Simulation summary

With DFT-PBE, we obtain for trigonal MnTiSb$_2$ [P-3m1, #164] a lowest optical phonon at the zone centre (negative if imaginary) of 126.9 cm⁻¹.

With DFT-PBE, we obtain for a neutral oxygen vacancy (VO) (site 1 of 3) in tetragonal RbLaRu$_2$O$_6$ [P4/mmm, #123] (30-atom supercell) (remark: doubtful) a net spin moment of the cell of 1.949 μB and a largest spin moment on one atom of 1.111 μB.

Calculations on LiAu [R-3m] with r²SCAN+SOC yield a volume of 15 Å³/atom.

With DFT-r2SCAN, we obtain for tetragonal ScPO$_4$ (scandium phosphate) [I-4, #82] a formation energy of -3.0 eV/atom.